Tl2Au2Se3S [Amm2], -1.2% uniaxial strain along [010] | r²SCAN | longest S bond length in the first coordination shell 2.395 Å | average lateral strain 0.316 %